Relaxed structures from a DFT study of a Si vacancy near the interface of HfO2/SiO2 on Si(110)

They can include metastable forms and reference structures, such as a clean host or a free molecule. Learned potentials proposed many of the starting structures, and made any amorphous part.

A periodic cell (H8Hf68O260Si243, charge +2), relaxed in HSE06:
579
Lattice="10.8885 11.549 0 -10.8885 11.549 0 -0.6497 0.8591 35.8661" pbc="T T T"
Si 2.405 5.87 0.153
Si -2.879 6.015 0.241
Si -4.193 7.985 0.24
Si -8.348 9.857 0.247
Si 2.543 9.868 0.24
Si 2.392 17.402 0.17
Si 1.176 7.92 0.317
Si 6.72 7.973 0.253
Si -2.993 10.038 0.333
Si 7.899 10.04 0.32
Si 6.762 15.518 0.322
Si -2.872 17.538 0.299
Si 1.169 19.454 0.315
Si -4.131 15.508 0.358
Si 1.117 3.949 0.484
Si -4.391 11.929 0.52
Si 6.5 11.932 0.517
Si -2.786 13.598 0.522
Si 8.105 13.602 0.474
Si -8.303 13.686 0.45
Si 2.581 13.689 0.465
Si 1.102 15.492 0.541
Si -9.653 11.772 0.559
Si 1.231 11.777 0.557
Si 3.935 5.977 2.06
Si 3.92 17.52 2.066
Si -1.556 5.994 2.23
Si -5.594 7.916 2.161
Si 5.314 7.918 2.173
Si -7.01 9.805 2.22
Si 3.892 9.806 2.211
Si 5.35 15.63 2.243
Si -0.168 7.925 2.272
Si -1.56 9.858 2.257
Si -5.544 15.623 2.271
Si -1.555 17.533 2.285
Si -0.174 19.472 2.277
Si -1.556 21.413 2.25
Si -1.439 2.106 2.358
Si -0.197 4.071 2.373
Si -0.125 11.724 2.445
Si -5.714 11.757 2.392
Si 5.178 11.762 2.392
Si -6.958 13.729 2.358
Si -1.451 13.651 2.419
Si 3.934 13.737 2.365
Si -0.2 15.61 2.445
Si -0.119 0.177 2.457
Si 2.601 6.008 4.079
Si -4.276 7.907 4.127
Si 6.627 7.911 4.149
Si 2.581 17.546 4.089
Si 1.215 4.111 4.213
Si -2.881 6.015 4.163
Si 1.193 7.904 4.188
Si -8.33 9.802 4.189
Si -2.894 9.815 4.193
Si 2.569 9.804 4.182
Si 7.995 9.827 4.185
Si -4.246 11.738 4.223
Si 6.64 11.749 4.224
Si -8.352 13.72 4.239
Si -2.908 13.674 4.25
Si 2.54 13.716 4.25
Si 7.978 13.682 4.171
Si -4.228 15.628 4.215
Si 6.661 15.639 4.185
Si -2.886 17.555 4.209
Si 1.182 19.45 4.197
Si -9.637 11.745 4.316
Si 1.249 11.742 4.292
Si 1.205 15.645 4.296
Si -1.52 2.156 6.062
Si -0.166 4.095 6.093
Si -1.524 6.019 6.084
Si 3.938 6.008 6.051
Si -5.618 7.903 6.056
Si -0.13 7.918 6.131
Si 5.293 7.918 6.081
Si -6.955 9.826 6.103
Si -1.524 9.821 6.121
Si 3.935 9.829 6.111
Si -5.606 11.754 6.126
Si -0.165 11.75 6.146
Si 5.273 11.759 6.128
Si -6.942 13.692 6.111
Si 3.931 13.699 6.134
Si -5.601 15.627 6.118
Si 5.274 15.629 6.081
Si -1.53 17.543 6.129
Si 3.903 17.543 6.058
Si -0.162 19.456 6.132
Si -1.538 21.371 6.123
Si 10.7 11.76 6.164
Si -1.523 13.684 6.164
Si -0.17 15.621 6.205
Si 1.262 4.1 7.946
Si 7.972 13.693 7.937
Si -2.912 6.011 7.973
Si 2.611 6.014 8.009
Si -4.29 7.916 7.975
Si 1.255 7.947 8.044
Si 6.605 7.898 8.031
Si -8.314 9.833 8.041
Si -2.904 9.818 8.04
Si 7.966 9.821 8.04
Si -9.64 11.765 8.034
Si -4.245 11.755 8.037
Si 1.224 11.759 8.018
Si 6.626 11.766 8.043
Si -8.302 13.706 8.02
Si -4.247 15.61 8.042
Si 6.626 15.627 7.994
Si -2.902 17.545 8.026
Si 2.555 17.53 8.02
Si 1.215 19.467 8.038
Si 2.62 9.868 8.072
Si -2.888 13.689 8.091
Si 2.573 13.688 8.054
Si 1.202 15.607 8.124
Si -1.472 2.209 9.754
Si -0.134 4.123 9.779
Si -1.476 6.036 9.813
Si -5.659 7.897 9.894
Si -0.13 7.946 9.933
Si -0.19 11.742 9.859
Si 10.638 11.757 9.889
Si -6.943 13.689 9.935
Si 5.256 15.61 9.908
Si -1.484 17.543 9.89
Si -1.536 21.348 9.949
Si 3.894 5.937 10.016
Si 5.229 7.905 9.953
Si -1.54 9.835 9.961
Si -6.981 9.851 9.989
Si -5.595 11.755 9.959
Si 5.353 11.826 10.024
Si -1.494 13.677 10.004
Si 3.89 13.696 10.002
Si -5.569 15.606 9.988
Si 3.886 17.506 9.967
Si -0.139 19.454 9.959
Si 3.952 9.884 10.06
Si -0.165 15.619 10.059
Si -9.496 11.717 11.485
Si -2.819 6.076 11.692
Si -4.196 7.932 11.695
Si 8.27 13.922 11.741
Si 6.795 15.693 11.662
Si 0.965 4.011 11.818
Si 6.647 7.893 11.821
Si 7.952 9.91 11.847
Si 1.109 11.726 11.753
Si 2.379 13.702 11.842
Si -8.47 13.759 11.762
Si -4.05 15.582 11.805
Si -2.831 17.567 11.764
Si 1.22 7.866 11.863
Si -2.861 9.845 11.929
Si -4.228 11.789 11.86
Si 6.824 12.003 11.913
Si 1.261 19.373 11.857
Si 2.485 5.918 11.952
Si -8.33 9.781 12.014
Si 2.516 9.856 11.971
Si -2.782 13.62 11.974
Si 2.571 17.455 11.955
Si 1.038 15.598 12.103
Si -0.985 3.495 13.131
Si -5.537 15.686 13.528
Si 5.405 15.663 13.479
Si -1.601 5.749 13.646
Si -5.468 7.976 13.615
Si -5.754 12.011 13.612
Si 5.242 12.063 13.611
Si -7.06 13.922 13.559
Si 3.863 13.921 13.57
Si 5.304 8.05 13.724
Si 4.109 10.023 13.725
Si -0.145 11.597 13.702
Si -1.693 20.7 13.679
Si 4.002 6.009 13.796
Si -0.114 7.631 13.764
Si -1.43 9.563 13.843
Si -6.719 9.903 13.772
Si -1.645 17.414 13.751
Si 4.096 17.552 13.764
Si -0.03 19.126 13.769
Si -1.67 13.363 14.098
Si -0.426 15.443 14.122
O 1.193 11.74 14.698
H -2.544 5.801 14.797
O 0.45 1.176 14.904
O -4.461 8.259 14.868
H -5.076 12.34 14.867
H 5.865 12.281 14.922
H -2.586 17.709 14.868
O 6.223 8.429 15.037
Si -0.761 2.288 15.083
O -7.655 14.357 15.056
O 3.326 14.356 15.094
O 5.671 15.515 15.143
O 0.79 7.727 15.157
O -5.31 15.516 15.19
O -2.221 20.631 15.183
O 3.453 5.476 15.282
O -2.135 9.258 15.305
O 3.552 17.037 15.257
O 0.67 19.255 15.255
O -6.928 9.55 15.374
O 3.925 9.973 15.367
O -2.658 12.993 15.377
O 0.234 15.759 15.613
O 0.387 21.81 15.631
O 8.776 13.115 15.706
Si -6.84 15.576 15.834
Si 4.154 15.595 15.821
Si -3.646 9.191 15.903
O -0.135 3.521 15.967
Si 7.225 9.294 15.96
O -4.059 10.763 15.991
O 7.136 10.918 15.966
Si -9.862 11.708 16.02
O -8.269 11.498 16.223
Si 1.167 11.466 16.283
O 0.381 10.059 16.436
Si 0.711 20.405 16.391
Si 0.946 8.54 16.541
Si -3.29 12.076 16.593
Si -7.591 10.092 16.729
Si 7.869 12.172 16.73
Si 3.438 9.954 16.889
O 2.491 8.639 17.012
O 2.586 11.324 17.025
O 0.422 12.677 16.981
O 2.148 20.554 17.092
Si -0.1 16.062 17.16
O -3.845 8.51 17.33
O -1.419 16.996 17.338
Si -0.388 4.128 17.428
O -1.681 5.09 17.428
O 7.14 8.662 17.406
O -10.371 12.198 17.444
O -6.914 15.404 17.408
O 4.096 15.473 17.404
O -4.366 12.901 17.498
O -2.121 11.557 17.58
O 6.724 12.975 17.567
O -0.32 20.172 17.593
O 0.098 7.867 17.704
O 8.874 11.511 17.786
O 1.139 16.807 17.882
O 0.832 4.975 18.049
O -6.656 10.181 18.038
O -0.458 14.742 18.009
O 4.504 9.948 18.104
O -0.647 2.824 18.334
Si 0.463 13.479 18.367
O -3.81 17.523 18.546
Si 0.454 1.698 18.64
Si -2.341 5.719 18.739
O -3.922 5.894 18.678
Si -2.227 17.357 18.674
O -1.928 7.306 19.022
O 1.914 13.876 18.968
Si -4.369 13.332 19.076
O -8.976 13.753 19.104
O -1.862 18.925 19.121
Si -0.431 19.725 19.135
Si -0.403 7.9 19.221
Hf -4.083 7.957 19.183
Si 6.562 13.351 19.16
O -3.643 14.743 19.246
Hf -4.048 19.497 19.214
Hf 3.65 15.28 19.326
Hf -1.732 11.08 19.444
O 7.337 14.718 19.428
Hf -7.238 15.195 19.354
Si 1.304 17.241 19.462
Si 1.13 5.354 19.623
O -6.15 8.062 19.611
Si -6.716 9.644 19.599
O -0.107 12.548 19.595
O 0.732 18.753 19.624
O 4.764 7.911 19.65
Si 4.218 9.487 19.66
Hf 9.101 11.111 19.674
O 5.023 13.623 19.709
O 2.716 5.425 19.754
O -3.141 9.608 19.841
O -5.865 13.551 19.753
O 2.881 17.192 19.752
O -0.094 0.898 19.948
O -0.491 9.356 19.923
O -3.538 12.195 19.925
O 0.478 6.804 20.01
O 7.701 9.595 20
O -1.953 16.559 20.047
O 2.721 9.795 20.114
O 7.24 12.146 20.058
O -0.538 21.007 20.113
O -1.941 5.038 20.151
O -8.163 9.905 20.228
O 0.538 16.217 20.417
O -5.894 16.369 20.428
O -5.604 10.309 20.548
O 4.984 16.321 20.535
O 0.503 4.204 20.565
Hf -3.922 16.088 20.671
Hf -3.935 4.562 20.788
O 5.216 10.099 20.776
O -4.247 6.759 21.012
Hf 1.617 12.961 21.035
O -4.195 18.264 20.99
O 2.975 14.49 21.082
Hf -9.266 13.009 21.225
O -7.845 14.471 21.169
Hf 4.492 6.648 21.435
Hf 4.446 18.228 21.397
Hf -3.949 10.805 21.542
O -1.82 11.271 21.475
Hf 6.876 10.709 21.717
O 8.973 11.246 21.689
O 3.188 12.017 21.764
O 0.729 11.17 21.947
Hf -0.806 16.388 21.912
Hf -0.843 4.637 21.987
O 3.072 7.954 21.998
O -7.717 12.029 21.97
Hf -6.276 13.622 22.043
Hf 4.568 13.669 21.968
O -4.506 14.613 22.018
O 3.051 19.521 22.029
O -1.373 7.476 22.113
Hf 2.482 9.983 22.134
O 6.369 14.612 22.102
O -1.335 18.842 22.112
Hf -0.897 9.445 22.226
Hf -8.428 9.995 22.235
O -10.17 11.188 22.151
Hf -0.918 20.913 22.332
O -2.875 16.557 22.5
O -2.856 5.056 22.556
O -3.135 9.237 22.553
O -5.206 11.959 22.64
O 5.639 12.034 22.647
O -1.382 14.549 22.673
O -3.061 20.67 22.66
O -1.482 2.865 22.78
O 3.399 5.569 22.778
Hf -3.184 7.157 22.82
O 1.034 13.665 22.78
O 3.433 17.142 22.792
Hf -3.185 18.611 22.844
O 0.992 2.186 22.928
O 0.944 8.777 22.95
O 0.493 5.555 22.993
O 0.582 17.062 23.037
O 0.921 20.285 23.011
O -5.307 7.414 23.11
O 5.593 7.397 23.086
Hf -0.769 12.472 23.201
Hf 10.13 12.404 23.336
Hf 1.77 6.968 23.448
Hf 1.801 18.507 23.502
Hf -3.28 14.537 23.704
O 3.746 14.45 23.696
O -7.085 9.985 23.81
O 3.766 10.012 23.759
O -2.66 12.628 23.753
O -7.124 14.442 23.755
Hf 7.542 14.421 23.808
O -1.135 10.524 23.87
O 8.221 12.498 23.992
O -1.096 22.006 23.974
O -4.907 16.26 24.435
O 5.98 16.21 24.493
Hf -6.875 16.388 24.532
Hf 4.021 16.397 24.545
Hf 4.87 8.491 24.631
O 6.271 10.136 24.588
Hf -5.875 11.658 24.607
Hf 4.925 11.682 24.583
Hf -5.983 8.475 24.668
O -4.575 10.089 24.68
Hf 1.883 13.866 24.712
O -2.582 6.759 24.768
O 3.333 7.102 24.814
O -4.829 13.425 24.772
Hf -8.949 13.824 24.804
O -2.532 18.212 24.759
O 6.024 13.408 24.857
O 3.36 18.632 24.862
O 0.155 12.743 24.985
O -10.658 12.664 25.077
O 3.088 12.348 25.236
O 2.094 4.267 25.285
O -7.708 12.302 25.301
O 2.106 15.834 25.278
O 0.692 6.774 25.365
Hf -2.596 10.453 25.448
O 0.706 18.356 25.39
Hf 8.261 10.542 25.465
O -2.933 15.077 25.632
O -2.949 3.499 25.689
Hf -3.738 5.433 26.046
O -5.022 7.066 26.042
O -1.112 9.197 25.991
Hf -3.745 16.985 26.028
O -5.021 18.642 25.988
O -1.276 20.696 26.044
Hf -1.077 7.31 26.117
Hf -1.089 18.838 26.149
O -2.035 12.008 26.429
O 8.94 11.993 26.535
O 3.905 5.403 26.649
O -6.353 9.229 26.646
O 4.479 9.213 26.578
O 5.168 11.781 26.633
O -5.547 11.795 26.661
Hf -4.417 13.872 26.721
O 3.901 16.957 26.687
Hf 1.761 5.656 26.818
Hf 6.426 13.888 26.79
Hf 1.761 17.226 26.83
O -9.248 13.585 26.93
O 1.572 13.608 26.87
Hf -0.121 12.078 27.019
O -3.474 9.751 27.116
O 7.306 9.903 27.113
Hf -10.954 12.058 27.109
O -6.459 14.09 27.204
O 4.403 14.107 27.243
O -2.278 6.107 27.325
O -9.124 10.817 27.415
O 1.707 10.847 27.351
Hf -7.594 12.328 27.443
Hf 3.21 12.36 27.409
O -4.65 15.804 27.395
O -2.32 17.678 27.355
Hf -6.421 7.336 27.507
Hf 4.451 7.321 27.455
O 6.237 15.813 27.456
O 0.167 4.659 27.6
O 2.44 7.533 27.602
O 0.134 16.226 27.575
O 2.458 19.086 27.631
Hf 5.644 10.216 27.928
O -0.127 7.411 27.984
Hf -5.114 10.185 27.955
O -0.112 18.947 28.008
Hf 1.107 9.042 28.249
Hf 1.136 20.576 28.303
Hf -6.459 15.713 28.426
Hf 4.382 15.743 28.445
O -0.388 1.76 28.532
O 2.49 4.545 28.483
O -0.51 10.459 28.466
O 6.829 13.049 28.502
O -4.044 13.249 28.531
O -0.453 13.304 28.454
O 2.441 16.1 28.494
O -0.471 21.991 28.52
Hf 1.073 3.043 28.742
Hf 1.011 14.594 28.689
O 5.294 8.503 28.93
Hf -1.099 5.672 28.994
O -5.524 8.497 28.985
O -6.547 11.428 29.036
O 4.233 11.434 29.018
Hf -1.127 17.218 29.003
O -5.96 17.601 29.02
O 4.893 17.611 29.074
O -8.217 13.368 29.292
O 2.603 13.387 29.264
O -2.864 11.308 29.62
O -2.619 4.629 29.741
Si -1.403 10.642 29.813
O 8.105 11.27 29.778
O -2.642 16.169 29.758
Si -1.308 22.196 29.904
Si -3.561 12.731 29.964
Si 7.314 12.661 29.986
O 1.737 8.971 30.055
O 0.18 15.873 30.141
O 1.786 20.51 30.097
O 0.212 4.354 30.155
O -1.735 9.176 30.3
O -6.182 14.843 30.328
O 4.68 14.835 30.329
O -1.53 20.733 30.452
O -1.147 6.761 30.649
Hf 5.366 7.228 30.621
Hf -6.75 12.682 30.611
Hf 4.084 12.692 30.587
O -2.519 13.739 30.647
O 8.302 13.746 30.627
Hf -5.529 7.217 30.683
O -1.169 18.277 30.671
O -0.509 11.473 30.866
O 6.008 12.425 30.898
O -4.827 12.473 30.924
O -0.365 23.054 30.891
O -3.66 19.178 30.967
Si -2.722 3.743 31.076
O -3.665 7.526 31.095
Si -2.704 15.285 31.096
Si -2.108 7.913 31.206
Si -2.098 19.457 31.226
O -6.88 8.398 31.444
O 3.987 8.387 31.366
Si 2.396 8.489 31.47
Si 2.414 20.041 31.525
O 0.421 13.847 31.65
O 0.463 2.337 31.667
Si 0.056 3.911 31.721
Si 0.055 15.432 31.713
Si -5.674 15.597 31.72
Si 5.188 15.589 31.725
O -6.014 17.147 31.707
O 4.815 17.131 31.735
O 1.788 7.045 31.883
O -4.084 15.429 31.912
O 6.785 15.461 31.887
O 1.802 18.596 31.923
O -1.499 4.069 32.115
O -7.557 11.765 32.149
O 3.27 11.788 32.123
Si -0.243 12.432 32.12
O -1.488 15.628 32.134
Si -11.051 12.463 32.153
O 1.999 9.505 32.65
O 1.092 4.681 32.687
O -1.858 8.382 32.736
O 1.112 16.202 32.66
O 1.987 21.073 32.681
O 4.425 14.637 32.819
O -6.456 14.665 32.82
O -1.968 19.817 32.798
O -1.617 12.656 32.935
O 9.323 12.652 32.929
Si 2.264 11.021 33.124
O 0.833 11.757 33.1
Si 1.291 6.224 33.167
Si -8.577 11.029 33.158
O -9.978 11.827 33.163
Si 1.296 17.737 33.177
O -0.165 6.663 33.682
O -0.167 18.166 33.681
Si -1.303 7.716 34.071
Si -1.314 19.195 34.106
Si -6.528 14.614 34.442
Si 4.346 14.606 34.442
O 2.288 6.447 34.451
Si -1.928 12.702 34.505
Si 8.956 12.697 34.489
O 2.277 17.949 34.475
O -8.112 10.919 34.722
O 2.732 10.937 34.689
O -2.481 6.923 34.846
H -5.743 8.829 34.916
H 5.161 8.799 34.935
O -2.714 11.336 34.905
O 8.163 11.332 34.877
O -2.742 14.042 34.935
O 8.124 14.039 34.876
O -8.07 14.613 34.921
O 2.806 14.625 34.93
O 5.109 15.956 34.94
O -2.437 18.385 34.938
O -0.643 8.855 35.014
O -5.846 13.249 35.003
O 5.02 13.242 35.012
O -5.776 15.962 34.963
O -0.646 20.367 35.005
H -0.459 4.626 35.201
O -0.513 12.802 35.236
O -0.55 1.255 35.279
H -0.497 16.17 35.276
